Simulation summary

Q: What does RPBE give for a neutral Ge vacancy (next to 3 S and 3 Se) in SnGe3SSe3 (R3m) (32-atom cell, from the pure elements) (remark: doubtful: it includes the strain energy of another functional's geometry)?
A: The formation energy is 0.20 eV.

Task: estimate the PBEsol result for a neutral C vacancy in TiNbC2 (R-3m) (28-atom cell, from the pure elements).
Answer: formation energy 0.32 eV

Q: What does PBE give for a neutral Sn-on-C antisite (next to 4 Si) in SnSi4C5 (I-4) (40-atom cell, from the pure elements) (remark: doubtful: it includes the strain energy of another functional's geometry)?
A: The formation energy is 7.34 eV.

Q: What does SevenNet-0 (machine-learned potential) give for a neutral Sb vacancy (V_Sb) in Ge2SbGaTe5 (#156) (36-atom host supercell, chemical potentials taken from the elemental phases) (remark: doubtful: it includes the strain energy of another functional's geometry)?
A: The formation energy is 0.79 eV.

Task: estimate the AM05 result for a neutral Si-on-Ta antisite (Si_Ta) in TaSiC2 (#160) (28-atom host supercell, chemical potentials taken from the elemental phases) (remark: doubtful: it includes the strain energy of another functional's geometry).
Answer: formation energy 0.24 eV

Task: estimate the PBEsol+D3 result for a neutral O vacancy (V_O) (site 4 of 4) in ordered Ge0.25Si0.75O2 (#47) (36-atom host supercell, chemical potentials taken from the elemental phases) (remark: doubtful: it includes the strain energy of another functional's geometry).
Answer: formation energy 6.66 eV

Q: What does PET-OMat-S (machine-learned potential) give for a neutral Ag-on-Ta antisite (Ag_Ta) in AgTaO3 (#167) (40-atom host supercell, chemical potentials taken from the elemental phases)?
A: The formation energy is 11.98 eV.

Q: What does SevenNet-l3i5 (machine-learned potential) give for a neutral Si vacancy (V_Si) in alpha-cristobalite SiO2 (#92) (in the oxygen-rich limit, using a cell of 24 atoms)?
A: The formation energy is 7.44 eV.